At the r2SCAN+rVV10 level, PH$_{3}$* on clean W$_{2}$N(001) (tetragonal, β-Mo$_{2}$N prototype) (molecular adsorption, coverage 0.68 nm⁻²) (remark: the surface is metastable, as it has a lower form; at best metastable, as a reacted form is lower in r2SCAN+rVV10) shows a shortest adsorbate–surface P–W distance of 2.47 Å and a maximum change in P–H bond length upon adsorption of -0.006 Å.

According to RPBE, Sn_Co at the Si-terminated CoSi$_{2}$(111)/β-Si$_{3}$N$_{4}$(0001) coincidence interface (A = 0.49 nm² per solute, coincidence lattice of 4:1 surface meshes, azimuthal rotation 0°, Si$_{3}$N$_{4}$ strained by -1.2% and -1.2%) (remark: the same calculation in r2SCAN missed its lab check; an idealized interface, with no sites tried inside the Si3N4; depends on the coverage, as the cell is narrow; the fracture surfaces are metastable) has a Δ(2γ_int) per solute atom in the Rice-Wang model, solute on the CoSi$_{2}$ fracture surface (negative = embrittling) of -1.37 eV.

According to HSE, F_i defect in amorphous In-Ga-Zn oxide, cation ratio In:Ga:Zn = 1:4:1 (remark: a learned potential made the glass; not checked against measurements; a lower hop is often missed; one hop doesn't show how mobile it is) has a σ over sites of the minimum single-hop migration barrier, F at q = -1 of 0.45 eV.

At the ωB97M-V/SMD//B3LYP-D4 level, H$_{3}$PO$_{4}$-mediated Ge–O bond scission in the GeO model cluster Ge(OH)-OGeOH in water (with 3 extra explicit water molecules and 1 M etchant, via an associative route) (remark: this method missed its lab check; the change with temperature is unreliable; counts from a minimum that may not be reached; rough, as its top isn't a saddle) shows a Gibbs free energy barrier at 80 °C (largest rise from the reactants or any preceding minimum, including off-path minima) of 28.8 kJ mol⁻¹, a decadic logarithm of the Eyring–Polanyi rate per bond in s⁻¹ at 80 °C with etchant at 1 mol dm⁻³ of 8.6, a Gibbs free energy barrier at 160 °C (largest rise from the reactants or any preceding minimum, including off-path minima) of 46.0 kJ mol⁻¹ and a decadic logarithm of the Eyring–Polanyi rate per bond in s⁻¹ at 160 °C with etchant at 1 mol dm⁻³ of 7.4.